Computed values

[DFT (LDA)] In₃Ga₃S₃TeSe₂ (space group P31m) (remark: doubtful: the gap is so narrow that the bands may be inverted): mean electron mass = 0.13 m_e
[DFT-HSE06] MgHg₂Cd₃S₃Te₃ (space group P31m): mean electron mass = 0.13 m_e
[DFT-r2SCAN] TlAlPAs (space group Cc): mean electron mass = 0.07 m_e
[BEEF-vdW] PbAg₂SiSTe₃ (space group Cm): mean electron mass = 0.56 m_e